When Te-Se-Ge glass (40 at.% Se and 14 at.% Ge, balance Te) is calculated with r2SCAN with HSE06's shift (remark: a learned potential made the glass; this method failed a lab check: Tauc gap, between like materials), the theoretical Tauc gap is 0.903 eV.

When non-crystalline Al0.77P0.15La0.08O1.65 is calculated with r2SCAN+U with HSE06's shift (remark: a learned potential made the glass), the theoretical Tauc gap is 6.116 eV and the refractive index at 633 nm is 1.667.

We ran r2SCAN with HSE06's shift on amorphous Ga24Sb9Se67 and found that its theoretical Tauc gap is 1.714 eV and its refractive index at 1550 nm is 2.661.

When non-crystalline Te-Sb (10 at.% Sb, balance Te) is calculated with r2SCAN with HSE06's shift, the theoretical Tauc gap is 0.727 eV and the refractive index at 1550 nm is 4.683.

We ran r2SCAN with HSE06's shift on non-crystalline S0.39Ge0.37Sb0.24 (remark: a learned potential made the glass; this method failed a lab check: Tauc gap, between like materials) and found that its theoretical Tauc gap is 0.692 eV.

We ran r2SCAN+U with HSE06's shift on amorphous Si54Al23La18B5 oxide (remark: a learned potential made the glass) and found that its theoretical Tauc gap is 6.575 eV and its refractive index at 633 nm is 1.625.

When non-crystalline Te0.86Ge0.14 is calculated with r2SCAN with HSE06's shift (remark: a learned potential made the glass; this method failed a lab check: Tauc gap, between like materials), the theoretical Tauc gap is 0.647 eV.

When amorphous Ge50Te50 is calculated with r2SCAN with HSE06's shift (remark: a learned potential made the glass; this method failed a lab check: Tauc gap, between like materials), the theoretical Tauc gap is 0.384 eV.

When amorphous Sb7Se84S9 is calculated with r2SCAN with HSE06's shift, the theoretical Tauc gap is 1.571 eV and the refractive index at 1550 nm is 2.601.

When non-crystalline Se0.61Te0.28As0.11 is calculated with r2SCAN with HSE06's shift, the theoretical Tauc gap is 1.114 eV and the refractive index at 1550 nm is 3.165.

We ran r2SCAN with HSE06's shift on non-crystalline Se0.72Sb0.21In0.07 and found that its theoretical Tauc gap is 1.549 eV and its refractive index at 1550 nm is 2.892.

When amorphous As18Te55Se27 is calculated with r2SCAN with HSE06's shift, the theoretical Tauc gap is 0.817 eV.